compound  symmetry  theory  result
CdHg2Zn5Se8  Pm  Stillinger-Weber (force field)  G_Hill 26.63 GPa; VRH Young's modulus 70.03 GPa; VRH Poisson's ratio 0.315; isotropic aggregate VP 3.980 km s⁻¹; S-wave velocity of the polycrystalline material 2.069 km s⁻¹; Debye temperature from elastic constants 237.2 K
Ga₅NP₄  R3m  GFN1-xTB (tight binding)  G_Hill 37.03 GPa; VRH Young's modulus 94.61 GPa; C11 126.0 GPa; C12 50.49 GPa; C13 36.62 GPa; C33 138.5 GPa
Hf3Zr3CN5  P2/m  PET-MAD-S 1.6 (machine-learned potential)  G_Hill 141.1 GPa; VRH Young's modulus 346.4 GPa; VRH Poisson's ratio 0.228; isotropic aggregate VP 6.254 km s⁻¹; S-wave velocity of the polycrystalline material 3.714 km s⁻¹; Debye temperature from elastic constants 534.0 K
Al₃NPAs  Cm  MACE-MPA-0 (machine-learned potential)  G_Hill 36.29 GPa; VRH Young's modulus 96.50 GPa; VRH Poisson's ratio 0.330; estimated Vickers hardness (empirical correlation) 5.479 GPa; isotropic aggregate VP 6.688 km s⁻¹; S-wave velocity of the polycrystalline material 3.371 km s⁻¹
Ni₂Co₃Si₁₀  Immm  MACE-MPA-0 (machine-learned potential)  G_Hill 66.19 GPa; VRH Young's modulus 177.7 GPa; VRH Poisson's ratio 0.343; isotropic aggregate VP 7.548 km s⁻¹; S-wave velocity of the polycrystalline material 3.693 km s⁻¹; Debye temperature from elastic constants 523.7 K
RuHfCa₂O₆  C2/m  SevenNet-l3i5 (machine-learned potential)  G_Hill 61.57 GPa; VRH Young's modulus 164.7 GPa; VRH Poisson's ratio 0.337; isotropic aggregate VP 6.426 km s⁻¹; S-wave velocity of the polycrystalline material 3.184 km s⁻¹; Debye temperature from elastic constants 458.9 K
SnCd₃Sc₂O₈  Cm  SevenNet-0+D3(BJ) (machine-learned potential)  G_Hill 23.12 GPa; VRH Young's modulus 64.31 GPa; VRH Poisson's ratio 0.391; isotropic aggregate VP 4.762 km s⁻¹; S-wave velocity of the polycrystalline material 2.018 km s⁻¹; Debye temperature from elastic constants 281.3 K
ordered PbS₀.₂₅Se₀.₂₅Te₀.₅  Fmmm  PET-OMat-S (machine-learned potential)  G_Hill 20.16 GPa; VRH Young's modulus 52.32 GPa; max. Γ phonon freq. (computed cell) 155.5 cm⁻¹; relative energy E_rel (reference: Pmm2 ordering) -1.118 meV/atom